Within PBEsol, rhombohedral BaAu3Si (R3m) is found to have an electronic DOS in a window of about ±0.2 eV centered on the Fermi energy of 0.308 states/eV per atom.

Within HSE06, a (101) slab of tetragonal ordered YGa0.2Al0.8 (P4/mmm) (10.5 Å film) is found to have an electronic DOS in a window of about ±0.2 eV centered on the Fermi energy of 0.419 states/eV per atom.

A (001) slab of monoclinic Zr8CN2 (C2/m) (9.7 Å film) was studied in PBEsol, where its electronic DOS in a window of about ±0.2 eV centered on the Fermi energy equals 1.125 states/eV per atom.

The (110) surface of La2H5 (I41/amd) (5.8 Å film) was studied in PBEsol, where its electronic DOS in a window of about ±0.2 eV centered on the Fermi energy equals 0.367 states/eV per atom.